HISS predicts that an In vacancy near the interface of Al2O3 on In0.5Ga0.5As(110) (2.6 Å into the In0.5Ga0.5As from interface 2, the lower (110) face of In0.5Ga0.5As against Al2O3, at a site bonded to 4 As) (remark: one site in one model; one charge is only metastable; includes a wider rearrangement of the stack; the defect moves or rebonds away from this site; not converged with the cell's size; an unsure charge correction; the same calculation in HSE06 missed its lab check) has a transition level above valence band of In0.5Ga0.5As (0/-1) of -1.23 eV.